Computed values

NbI2Br2 (No. 71); HSE06 hybrid DFT; computed bandgap 1.70 eV
silver cadmium indium selenide (AgCd2InSe4) (No. 82); DFT (PBEsol); E_f -0.47 eV/atom
iron beryllium phosphide (Fe5Be2P) (No. 140); r2SCAN meta-GGA; largest site-resolved magnetic moment 2.64 μB; saturation magnetisation μ_0M_s 1.70 T; absolute spin polarisation at the Fermi level 34 %; magnetic energy difference ΔE = E_other − E_FM (lowest-energy other order) 96 meV per magnetic atom
β-TiCu4; r2SCAN meta-GGA; D_calc 8.13 g/cm^3; energy above the lowest-energy combination of other phases -12 meV per atom; energy of cohesion 4.14 eV/atom; total density of states (TDOS) at E_F 0.46 per eV per atom
vanadium bromide (VBr4) (No. 215); r²SCAN+U+rVV10; volume 33.5 Å^3/atom
potassium silver copper fluoride (K2AgCuF6) (No. 127); r2SCAN meta-GGA; largest site-resolved magnetic moment 0.72 μB; saturation magnetisation μ_0M_s 0.00 T; absolute spin polarisation at the Fermi level 0.0 %; magnetic energy difference ΔE = E_other − E_FM (lowest-energy other order) -18 meV per magnetic atom
yttrium rhodium carbide (YRh3C) (No. 221); r2SCAN meta-GGA; bulk modulus K 213 GPa
barium tin arsenide (BaSn2As2) (No. 166); r²SCAN+rVV10; net spin moment 0.00 Bohr magnetons per atom